Calculated properties

HISS gives a (010)-oriented surface of TlHgCl3 (No. 62) (t_film = 6.4 Å) (remark: doubtful: it includes the strain energy of another functional's geometry) a surface energy of 0.07 J/m².
r2SCAN predicts that a (11-20)-oriented surface of TiCo2Al2 (No. 160) (t_film = 4.1 Å) (remark: doubtful: the cells may differ in a second way, such as a distortion that only some of them made, so their differences needn't come from the stated change) has a magnetic moment of 0.39 μB per atom.
PBEsol predicts that ordered In0.5Ga1.5NAs (No. 35) has a density of states within about 0.4 eV of the Fermi level of 0.152 states/eV per atom.
HSE06 gives a substitutional bromine impurity at the oxygen site in Sr4IrO6 (No. 167) (1 of 24 replaced) a calculated widest gap near the Fermi level of 1.739 eV, a calculated gap between filled and empty levels of 1.430 eV, a net spin moment of the cell of 3 μB and a largest spin moment on one atom of 0.581 μB.
MACE-MPA-0 (machine-learned potential) gives a (10-10)-oriented surface of LiGaPb2O6 (No. 162) (t_film = 18.7 Å) a surface energy of 0.97 J/m².
rVV10 gives Ti2MnSe6 (No. 12) a magnetic moment of 0.31 μB per atom.
rev-vdW-DF2 gives a neutral selenium vacancy (site 2 of 3) in Hg3Se2Te (No. 25) (24-atom supercell, elemental reference states) (remark: doubtful: it includes the strain energy of another functional's geometry) a formation energy of 1.03 eV.
PBEsol+SOC predicts that a substitutional phosphorus impurity at the sulfur site in RaSrS2 (No. 166) (1 of 14 replaced) has a net spin moment of the cell of 0.988 μB, a largest spin moment on one atom of 0.292 μB and a largest orbital moment on one atom, in size of 0.003 μB.
PET-OMat-S (machine-learned potential) gives K2CdGeSe4 (I-4) a formation energy of -0.79 eV per atom.
HSE06 gives a substitutional antimony impurity at the silicon site (site 1 of 2) in MoSi7C8 (No. 119) (1 of 14 replaced) (remark: doubtful: it includes the strain energy of another functional's geometry) a substitution energy of 4.05 eV.
LDA gives neutral interstitial aluminum in ordered In0.5Al0.5S (No. 140) (32-atom supercell, elemental reference states) (remark: doubtful: it includes the strain energy of another functional's geometry) a formation energy of 1.68 eV.
HISS+SOC gives a (010)-oriented surface of zirconia (No. 12) (t_film = 10.4 Å) an electron affinity of 1.64 eV. Measurements on ZrO2 (phase not stated) find an electron affinity of 2.5 eV.
HSE06 gives Co4Pt3Pd (No. 123) (remark: doubtful: the cell isn't fully relaxed) a density of states within about 0.4 eV of the Fermi level of 0.461 states/eV per atom, a spin polarisation near the Fermi level of -58.15 % and a largest spin moment on one atom of 2.452 μB.
PBEsol predicts that cerium sulfide iodide (No. 61) has a largest spin moment on one atom of 0.914 μB.
r2SCAN predicts that a neutral phosphorus-on-antimony antisite defect in Al7P4Sb3 (No. 146) (cell size N_atoms = 42) has a mean outward shift of the defect site's first shell of neighbours of -0.207 Å and a largest shift of a host atom of 0.216 Å.
r2SCAN predicts that a (100)-oriented surface of BaGaSbF (No. 129) (t_film = 9.6 Å) has a mean distance to the nearest neighbour of 2.637 Å, a distance between the film's outermost nuclei of 7.498 Å and a shortest distance between two atoms of 2.547 Å.
r2SCAN predicts that a neutral chromium-on-titanium antisite defect in Cr2TiHf2N5 (No. 166) (cell size N_atoms = 40) has a density of states within about 0.4 eV of the Fermi level of 0.300 states/eV per atom, a spin polarisation near the Fermi level of -1.41 % and a largest spin moment on one atom of 2.545 μB.
HSE06 predicts that a (110)-oriented surface of Ta2RuNiSn2 (No. 122) (t_film = 4.3 Å) (remark: doubtful) has a calculated band gap of 0.38 eV.
HSE06 gives a (010)-oriented surface of BaFeN3 (No. 12) (t_film = 8.9 Å) a magnetic moment of 0.30 μB per atom.
vdW-DF2 gives the (110) surface of LaCoPdSb2 (P4/nmm) (4.5 Å film) a density of states within about 0.2 eV of the Fermi level of 0.784 states/eV per atom.
PBEsol predicts that Ge substituting for Mn in YMn3Al4O12 (Im-3) (1 in 6) (remark: not the ground state; doubtful: the moment doesn't fit the electron count, so bands are partly filled on this k-mesh) has a calculated widest gap near the Fermi level of 1.651 eV and a calculated gap between filled and empty levels of 0.000 eV.
LDA predicts that a two-dimensional crystal of niobium disulfide (No. 187) (2 ML) has a work function of 6.35 eV.
HISS gives a substitutional iron impurity at the gallium site in Ti2GaC MAX phase (No. 194) (1 of 8 replaced) a density of states within about 0.4 eV of the Fermi level of 0.292 states/eV per atom, a spin polarisation near the Fermi level of 5.88 % and a largest spin moment on one atom of 2.933 μB.
HISS predicts that the (100) surface of LaPtAlSi2 (I4mm) (13.0 Å film) has a calculated band gap of 0.00 eV.
r2SCAN predicts that a substitutional tungsten dopant in silicon-III (1 of 64 replaced) (remark: doubtful: the moment doesn't fit the electron count, so bands are partly filled on this k-mesh) has a net spin moment of the cell of 1.787 μB and a largest spin moment on one atom of 1.044 μB.
PBEsol predicts that a (101)-oriented surface of Cs2PoCl2Br4 (No. 139) (t_film = 6.3 Å) has an electron affinity of 3.56 eV.
BLYP predicts that a neutral titanium-on-silver antisite defect (4-fold site) in Ti3Ag3S8 (No. 166) (cell size N_atoms = 28) has a density of states within about 0.4 eV of the Fermi level of 0.479 states/eV per atom.
MACE-MPA-0 (machine-learned potential) predicts that a (010)-oriented surface of CoPt2Ni3 (No. 8) (t_film = 5.3 Å) (remark: doubtful: the cells may differ in a second way, such as a distortion that only some of them made, so their differences needn't come from the stated change) has a surface energy of 2.04 J/m².
PBEsol predicts that a (110)-oriented surface of RhNiCuZn (No. 216) (t_film = 8.2 Å) has a surface energy of 1.89 J/m².
PET-MAD-S 1.6 (machine-learned potential) gives a (100)-oriented surface of Rb2MgCl2Br2 (No. 139) (t_film = 10.0 Å) a surface energy of 0.25 J/m².
SCAN+rVV10 gives ordered AlAs0.25P0.25Sb0.5 (No. 10) (remark: doubtful: it includes the strain energy of another functional's geometry) an energy of mixing from Al2AsSb and Al2PSb in the R-3m structure of 3.892 meV/atom.
vdW-DF-C09 gives V substituting for Zn (4-fold site) in Zn2Mo3O8 (P63mc) (1 in 4) (remark: doubtful: the moment doesn't fit the electron count, so bands are partly filled on this k-mesh) a net spin moment of the cell of 1.731 μB and a largest spin moment on one atom of 1.463 μB.